DFT results

formula & space group & case & functional & remark & result & lab value \\
\hline
(1 0 1) RhTi₅Sb₂ surface & I4/mcm, tetragonal & d_slab = 6.9 Å & DFT-HSE06 & - & computed energy gap 0.0 eV & - \\
NdSeF & P4/nmm & (100) surface, 4.0 Å film & DFT-PBEsol & - & surface energy per unit area 0.5 J/m2 & - \\
tritin tetroxide (Sn₃O₄) & P2₁/c, monoclinic & cobalt incorporated on the tin sublattice (6-fold site), 1 of 12 replaced & rVV10 & doubtful & substitution energy 2.9 eV & - \\
CuRhScSi₂ & I4̄m2, tetragonal & neutral silicon antisite on the copper site, cell size N_atoms = 25 & DFT-HSE06 & - & N(E) within ~0.4 eV of E_F 0.385 states/eV per atom & - \\
Bi₂Si₃O₉ & P6₃/m, hexagonal & zinc incorporated on the bismuth sublattice, 1 of 4 replaced & DFT-HSE06 & doubtful: a missing or small moment may come from starting with too little spin, or none & computed widest DOS gap near the Fermi level E_F 5.283 eV; computed energy gap between occupied and unoccupied states 0.000 eV & - \\
V₂Zr₅C₂N₅ & P1, triclinic & neutral nitrogen vacancy (site 5 of 5), cell size N_atoms = 28 & r2SCAN+rVV10 & doubtful: the cells may differ in a second way, such as a distortion that only some of them made, so their differences needn't come from the stated change & N(E) within ~0.4 eV of E_F 0.367 states/eV per atom & - \\
cubic potassium niobate & - & - & DFT-HSE06 & - & computed energy gap 2.9 eV & - \\
Sn₃Ru₈FeSc₆ & P3̄1m, trigonal & pair in the far arrangement & DFT-PBEsol & doubtful & pairwise interaction energy ΔE_int (positive = repulsive) 0.066 eV & - \\
(112̄0) SrLi₄As₂ surface & R3̄m, rhombohedral & d_slab = 10.9 Å & SCAN & - & computed energy gap 1.4 eV & - \\
Ta5Nb4Pd & P4/mmm & - & DFT-PBEsol & - & bulk modulus B 200 GPa & - \\
PZT 50/50 (Pb₂ZrTiO₆) & P4mm, tetragonal & neutral oxygen vacancy (next to 2 Ti), cell size N_atoms = 30 & PBE0 & - & computed energy gap between occupied and unoccupied states 1.904 eV & - \\
Bi₂CuPd₉ & P4/mmm, tetragonal & nickel incorporated on the palladium sublattice (site 4 of 4), 1 of 18 replaced & HISS & - & N(E) within ~0.4 eV of E_F 0.301 states/eV per atom; spin polarization P close to the Fermi level -1.52 %; net spin magnetic moment per cell 1.052 μ_B; highest spin moment of any atom 0.969 μ_B & - \\
PdCoP & P4/nmm, tetragonal & nickel incorporated on the cobalt sublattice, 1 of 8 replaced & DFT-r2SCAN & - & N(E) within ~0.4 eV of E_F 0.332 states/eV per atom & - \\
CrSb3S8 & R-3m & sheet, 1 layer & DFT-HSE06 & - & computed energy gap 0.0 eV & - \\
(1 1 0) RuTlCs₂F₆ surface & Fm3̄m, cubic & d_slab = 13.0 Å & DFT-r2SCAN & - & CBM depth below vacuum 3.5 eV & - \\
InCd₃ScO₆ & R3m, rhombohedral & sodium incorporated on the cadmium sublattice (site 2 of 3), 1 of 12 replaced & MACE-MPA-0 (machine-learned potential) & - & substitution energy 0.2 eV & - \\
(1 1 0) ZnLaSi surface & I4₁md, tetragonal & d_slab = 6.0 Å & DFT-PBEsol & - & work function Φ 3.5 eV & - \\
YLuH2O2S2 & Pm & - & SevenNet-l3i5 (machine-learned potential) & - & bulk modulus B 65 GPa & - \\
VMo₂O₆ & P4₂/mnm, tetragonal & neutral molybdenum antisite on the vanadium site, cell size N_atoms = 36 & DFT-r2SCAN & - & N(E) within ~0.4 eV of E_F 0.376 states/eV per atom; spin polarization P close to the Fermi level 19.61 %; net spin magnetic moment per cell 7.469 μ_B; highest spin moment of any atom 1.319 μ_B & - \\
(1 1 0) CoRuZrHf surface & F4̄3m, cubic & d_slab = 6.7 Å & DFT-PBEsol & - & surface energy per unit area 2.1 J/m2 & - \\
SnIrMnTi & F4̄3m, cubic & - & PET-OMat-S (machine-learned potential) & - & average volume per atom 15 Å³/atom & - \\
AlLiSi₂O₆ & C222, orthorhombic & - & DFT (LDA) & - & formation energy from the elements -3.0 eV/atom & AlLiSi2O6 (α-spodumene, C2/c): formation enthalpy = -3053.5 kJ/mol (298.15 K) \\
(1 1 0) Ta₂NbV₂C₅ surface & I4/mmm, tetragonal & d_slab = 8.7 Å & r2SCAN+SOC & - & work function Φ 3.8 eV & - \\
La6GeTe3S2 & C2/m & - & HISS & - & N(E) within ~0.4 eV of E_F 0.361 states/eV per atom & - \\
SnAl₇Ag₈ & R3̄m, rhombohedral & intermediate defect pair & DFT-PBEsol & - & N(E) within ~0.4 eV of E_F 0.298 states/eV per atom & - \\
PdSc₆Si₂ & P6̄2m, hexagonal & - & MS1 & - & N(E) within ~0.2 eV of E_F 1.421 states/eV per atom & - \\
Bi₂Sc₃Te & C2/c, monoclinic & - & DFT-r2SCAN & - & formation energy from the elements -1.0 eV/atom & - \\
(1 1 0) GaZn₂Au surface & P4/mmm, tetragonal & d_slab = 4.9 Å & r2SCAN+SOC & - & surface energy per unit area 0.5 J/m2 & - \\
(1 0 0) FeYGe surface & I4/mmm, tetragonal & d_slab = 4.0 Å & DFT-HSE06 & - & N(E) within ~0.2 eV of E_F 0.365 states/eV per atom; spin polarization P close to the Fermi level 61.31 %; highest spin moment of any atom 2.880 μ_B & - \\
Ir₃Ru₃W₂ & P6̄m2, hexagonal & neutral tungsten antisite on the ruthenium site, vs. pure elements, 24 atoms/cell & DFT (LDA) & doubtful: it includes the strain energy of another functional's geometry & E_form 0.6 eV & - \\
Pb4S3Te & Cm & - & r2SCAN+rVV10 & - & cell length a 8.787 Å; lattice parameter b 8.636 Å; c 7.460 Å & - \\
ZnIr₄Ca₂P₃ & P4̄m2, tetragonal & neutral zinc antisite on the phosphorus site (5-fold site), cell size N_atoms = 30 & DFT-HSE06 & - & N(E) within ~0.4 eV of E_F 0.273 states/eV per atom & - \\